* In₃Au₂IrY₃ (P6̄2m, no. 189): SevenNet-0 (machine-learned potential) frequency of the lowest Γ-point optical mode (negative values denote imaginary frequencies) 34.89 cm-1
* RhYPO (P4/nmm, no. 129): PBEsol frequency of the lowest Γ-point optical mode (negative values denote imaginary frequencies) 63.73 cm-1
* Cu₂Pd₆Ge (C2/m, no. 12): PET-OMat-S (machine-learned potential) frequency of the lowest Γ-point optical mode (negative values denote imaginary frequencies) 47.01 cm-1
* ordered Sn₀.₅Ge₀.₂₅Si₀.₂₅ (P3̄m1, no. 164): PBEsol frequency of the lowest Γ-point optical mode (negative values denote imaginary frequencies) 27.94 cm-1
* Sr2MgRhO6 (I4/m): MACE-MPA-0 (machine-learned potential) (remark: not the ground state) frequency of the lowest Γ-point optical mode (negative values denote imaginary frequencies) 25.19 cm-1
* Ni₈V (I4/mmm, no. 139): PBEsol frequency of the lowest Γ-point optical mode (negative values denote imaginary frequencies) 184.6 cm-1
* Ni₂Ge₃O₈ (C2/m, no. 12): rigid-ion Morse (force field) frequency of the lowest Γ-point optical mode (negative values denote imaginary frequencies) 157.8 cm-1
* TiNbGe (P-62m): MACE-MPA-0 (machine-learned potential) frequency of the lowest Γ-point optical mode (negative values denote imaginary frequencies) 125.0 cm-1
* PtCoIr₂ (R3m, no. 160): PBEsol frequency of the lowest Γ-point optical mode (negative values denote imaginary frequencies) 69.00 cm-1
* ordered Mg₀.₅Zn₀.₅Zr₂ (P4/mmm, no. 123): r2SCAN (remark: doubtful: it relaxed to a cell whose proportions differ from the given one's by over 8%) frequency of the lowest Γ-point optical mode (negative values denote imaginary frequencies) 79.94 cm-1
* CsPo (P6₃/mmc, no. 194): PBEsol frequency of the lowest Γ-point optical mode (negative values denote imaginary frequencies) -47.91 cm-1
* ordered InP₀.₅Sb₀.₅ (Amm2, no. 38): MACE-MPA-0 (machine-learned potential) (remark: doubtful) frequency of the lowest Γ-point optical mode (negative values denote imaginary frequencies) -28.51 cm-1